DFT results

compound & symmetry & system & functional & result \\
\hline
NaInO2 & R-3m & carriers: electrons & PBEsol, with HSE06's band energies & acoustic-phonon resistivity share ρ$_{ac}$/ρ for electrons (nearest 5%) 0.00 %; conduction-band density-of-states mass from the HSE06 band structure 0.31 m0 \\
ZnCu$_2$SiSe$_4$ & I$\bar{4}$2m, #121 & carriers: electrons & PBEsol, with HSE06's band energies & acoustic-phonon resistivity share ρ$_{ac}$/ρ for electrons (nearest 5%) 0.00 %; conduction-band density-of-states mass from the HSE06 band structure 0.15 m0 \\
Hf2CO2 & P-3m1 & carriers: both & PBEsol, with HSE06's band energies & acoustic-phonon resistivity share ρ$_{ac}$/ρ for electrons (nearest 5%) 10 %; conduction-band density-of-states mass from the HSE06 band structure 0.88 m0; hole mobility along the highest-mobility axis (full matrix elements) 110 cm²/(V s); ab-plane hole mobility μ$_h$ for tetragonal, trigonal or hexagonal symmetry 110 cm²/(V s); μ$_p$ ∥ c (uniaxial crystal) 12 cm²/(V s); μ(m*$_{DOS}$/m$_0$)^(3/2) for holes 230 cm²/(V s) \\
orthorhombic ZnGeN$_2$ & - & - & PBEsol, with HSE06's band energies & acoustic-phonon resistivity share ρ$_{ac}$/ρ for electrons (nearest 5%) 10 %; electron momentum relaxation time 130 fs; electron mobility along the highest-mobility axis (full matrix elements) 1000 cm²/(V s); abs(S) at n$_e$ = 10¹⁸ cm⁻³ (same model) 250 uV/K; conduction-band density-of-states mass from the HSE06 band structure 0.22 m0; μ(m*$_{DOS}$/m$_0$)^(3/2) for electrons 100 cm²/(V s) \\
PtZnS$_2$ & P4$_2$/mmc, #131 & carriers: both & PBEsol, with HSE06's band energies & acoustic-phonon resistivity share ρ$_{ac}$/ρ for electrons (nearest 5%) 0.00 %; conduction-band density-of-states mass from the HSE06 band structure 0.90 m0 \\
AlMg$_2$CuSe$_4$ & I$\bar{4}$2m, #121 & - & PBEsol, with HSE06's band energies & acoustic-phonon resistivity share ρ$_{ac}$/ρ for electrons (nearest 5%) 5 %; electron momentum relaxation time 59 fs; electron mobility along the highest-mobility axis (full matrix elements) 550 cm²/(V s); abs(S) at n$_e$ = 10¹⁸ cm⁻³ (same model) 240 uV/K; conduction-band density-of-states mass from the HSE06 band structure 0.19 m0; in-plane (basal) mobility of electrons in a uniaxial crystal 520 cm²/(V s) \\